DFT results

With r2SCAN, we obtain for O at the symmetric [1-100] tilt grain boundary with (11-21) boundary plane in hcp Ru (areal solute density 1/0.84 nm⁻²) (remark: not checked against measurements; the host has moments that may be an artifact) an E_seg^FS (interstitial site in bulk Ru → most stable site on either fracture surface, negative = bound) of -4.28 eV.